At the DFT-r2SCAN level, Be₂Cu₆Si₃ (space group Ibam) shows a formation energy of 0.12 eV per atom.